First-principles data

Calculations on MgFe₂O₄ (magnesium ferrite) (C2/m) with r2SCAN+U yield a VB1–VB2 splitting in the spin channel of the VBM of 0.16 eV.
Calculations on Na₃RuBr₇ (Cm) with r2SCAN+rVV10 yield a VB1–VB2 splitting in the spin channel of the VBM of 0.44 eV.
Calculations on KNaMn2F6 (Cm) with r2SCAN+U yield a VB1–VB2 splitting in the spin channel of the VBM of 0.01 eV.
Calculations on MnSb2O6 (P42/mnm) with r2SCAN+U yield a VB1–VB2 splitting in the spin channel of the VBM of 0.00 eV.